Compound & Case & Method & Remark & Log10 of the reaction probability per collision from the gas (300 °C, if the layer doesn't block it) \\
\hline
CH3OH* → CH3O* + H* on Cp-precovered Ru(10-15) (1.8 Cp/nm²) & 1.69 nm² surface supercell & harmonic transition-state theory on rev-vdW-DF2 & this method missed its lab check on clean surfaces' barriers; any barrier to entering the layer is left out & -0.2 \\